Computed values

According to PET-OMat-S (machine-learned potential), NaCaLaBr6 in P3 (-1.5% biaxial strain in the (11-20) plane) has a volume of 28.5 Å³ per atom.
According to r2SCAN+SOC, Al1 Cu4 Mg1 in F-43m (on the lattice of MgCu4In) has an average DOS within approximately ±0.2 eV of the Fermi level of 0.461 states/eV per atom.
At the HSE12s level, Ni1 S2 in P-3m1 (on the lattice of NiSe2) shows an average DOS within approximately ±0.2 eV of the Fermi level of 0.336 states/eV per atom and a mean Fermi velocity ⟨vF⟩ of 3.163 10⁵ m/s.
At the DFT-PBEsol level, Ga3 In3 P8 Y2 in P3m1 shows an E_form of -0.42 eV per atom.
According to HSE06+D3(BJ), As5 P3 in P1 (remark: doubtful: it includes the strain energy of another functional's geometry) has an E_form of 0.08 eV per atom.
At the DFT (r2SCAN) level, Be2 Cu1 Ga1 Te4 in I-42m shows a static relative permittivity of 10.3.
At the hybrid DFT (HSE06) level, SrCu3Ag2 in P6/mmm (remark: doubtful) shows an average DOS within approximately ±0.2 eV of the Fermi level of 0.332 states/eV per atom.
At the SOGGA11 level, tetragonal SiS2 (+1.6% biaxial strain in the (110) plane) shows a computed lowest direct bandgap of 3.484 eV.